Simulation summary

Task: estimate the optB88-vdW result for ScTiAg8 (space group P4/m).
Answer: V/N 17.5 Å3/atom

Task: estimate the PET-OMAD-S+D3(BJ) (machine-learned potential) result for 6H-CdI2 (space group P3m1, #156) (remark: without LO-TO splitting).
Answer: highest phonon wavenumber at q = 0 (without LO–TO splitting) 151 cm⁻¹